First-principles data

1. BeTlSbCl6 (P3): EV93 m$_e$* 1.74 mₑ
2. Cs$_2$SrSn$_2$S$_4$ (#12), In at the Sn position (InSn), 1 out of 6: DFT (LDA) (remark: doubtful: it includes the strain energy of another functional's geometry) ΔE$_{sub}$ 0.03 eV
3. Y$_2$RhSi$_2$ (#12): HISS DOS near E$_F$ (about ±0.4 eV) 0.448 states/eV per atom
4. Ta$_3$TiC$_4$ (11-20) (#166), 7.8 Å thick: r²SCAN+SOC DOS near E$_F$ (about ±0.2 eV) 0.323 states/eV per atom
5. Pd$_2$Te$_2$SeS, B at the Se position (BSe) in a sheet, 1 out of 4: rVV10 (remark: doubtful) vacuum work function 6.24 eV
6. ScAlO$_3$, film with its surfaces parallel to the (010) planes, ~8 Å thick, indexed on the ordered crystal's axes, outermost Sc replaced by Ga: HISS+SOC CBM depth below vacuum 2.68 eV
7. In$_3$Ga$_2$AsSb$_4$ (100) (#44), 4.4 Å thick: DFT-HSE06 calculated minimum vertical band gap 1.378 eV
8. CaIrO3-type MgGeO$_3$, In at the Ge position (InGe), dopant: In, 16.7%: DFT-r2SCAN unit cell dimension a 2.870 Å, unit cell dimension b 9.417 Å, c-axis lattice parameter 7.038 Å, average bond length at the dopant site (6 nearest neighbors) 2.124 Å, ΔV$_{atom}$/V$_{atom}$ 4.539 %
9. Zr$_2$FePtSb$_2$ (#122), neutral antisite Fe on the Pt sublattice (FePt), pure-element reservoirs, 24-atom supercell: MACE-MPA-0 (machine-learned potential) ΔE$_f$ 1.55 eV
10. InTe (#12), Sn at the In position (SnIn) (site 2 of 3), 1 out of 18: HSE06+D3(BJ) (remark: doubtful) ΔE$_{sub}$ 0.98 eV
11. HfZrS$_4$, neutral Zr vacancy (VZr) in a sheet, periodic cell with 24 atoms: DFT-PBEsol CBM depth below vacuum 5.27 eV
12. HfZrSn$_2$S$_8$ (100) (#119), 8.3 Å thick: DFT-r2SCAN CBM depth below vacuum 5.40 eV
13. RhPt$_4$Al$_5$ (#83): r²SCAN+SOC DOS near E$_F$ (about ±0.2 eV) 0.332 states/eV per atom
14. Ba$_2$CdZnO$_2$S$_2$ (11-20) (#156), 10.2 Å thick: DFT-HSE06 IP 5.12 eV
15. BaAu$_3$Si (#107), Li at the Au position (LiAu) (9-fold site), 1 out of 15: DFT-HSE06 ΔE$_{sub}$ -0.11 eV
16. IrRh2 (I41/amd), (001) surface, 22.8 Å film: DFT-PBEsol surface energy per unit area 3.20 J/m²